DFT results

Formula, Symmetry, Theory, Result
VOF, C2, r2SCAN+U, "electrons per atom (filled shells, V 3d) 3.1; band centre from the valence band top (filled shells, V 3d) -2.49 eV; electrons per atom (filled shells, O 2p) 5.0; band centre from the valence band top (filled shells, O 2p) -4.27 eV; electrons per atom (filled shells, F 2p) 5.6; band centre from the valence band top (filled shells, F 2p) -6.55 eV"
Ba3InAlGe2, Imm2, r2SCAN meta-GGA, "electrons per atom (filled shells, Al 3p) 2.5; band centre from the Fermi level (filled shells, Al 3p) -2.57 eV; electrons per atom (filled shells, Ge 4s) 1.5; band centre from the Fermi level (filled shells, Ge 4s) -8.03 eV; electrons per atom (filled shells, Ge 4p) 3.7; band centre from the Fermi level (filled shells, Ge 4p) -1.73 eV"
TlCoGaO4, Imma, r2SCAN+U, "electrons per atom (filled shells, Tl 6s) 0.7; band centre from the valence band top (filled shells, Tl 6s) -5.97 eV; electrons per atom (filled shells, Tl 6p) 0.7; band centre from the valence band top (filled shells, Tl 6p) -3.89 eV; electrons per atom (filled shells, Co 3d) 7.2; band centre from the valence band top (filled shells, Co 3d) -2.54 eV"
Ba2V2O7, P-1, r2SCAN meta-GGA, "electrons per atom (filled shells, Ba 5p) 5.9; band centre from the valence band top (filled shells, Ba 5p) -9.83 eV; electrons per atom (filled shells, V 3d) 3.0; band centre from the valence band top (filled shells, V 3d) -2.71 eV; electrons per atom (filled shells, O 2p) 4.9; band centre from the valence band top (filled shells, O 2p) -1.71 eV"
CeSc3Ru3, R3m, r2SCAN meta-GGA, "electrons per atom (filled shells, Ru 4d) 7.4; band centre from the Fermi level (filled shells, Ru 4d) -2.37 eV"
Nb5In, P4/mmm, r2SCAN meta-GGA, "electrons per atom (filled shells, Nb 4d) 4.2; band centre from the Fermi level (filled shells, Nb 4d) -1.75 eV; electrons per atom (filled shells, In 5s) 1.0; band centre from the Fermi level (filled shells, In 5s) -6.30 eV; electrons per atom (filled shells, In 5p) 2.2; band centre from the Fermi level (filled shells, In 5p) -2.70 eV"
Sc2Co3Ir, R-3m, r2SCAN meta-GGA, "electrons per atom (filled shells, Sc 3d) 1.9; band centre from the Fermi level (filled shells, Sc 3d) -2.41 eV; electrons per atom (filled shells, Co 3d) 7.8; band centre from the Fermi level (filled shells, Co 3d) -2.62 eV; electrons per atom (filled shells, Ir 5d) 8.1; band centre from the Fermi level (filled shells, Ir 5d) -3.26 eV"
In2HfO5, Pnma, r2SCAN meta-GGA, "electrons per atom (filled shells, In 5s) 0.6; band centre from the valence band top (filled shells, In 5s) -4.33 eV; electrons per atom (filled shells, In 5p) 0.7; band centre from the valence band top (filled shells, In 5p) -2.64 eV; electrons per atom (filled shells, Hf 5d) 1.7; band centre from the valence band top (filled shells, Hf 5d) -3.11 eV"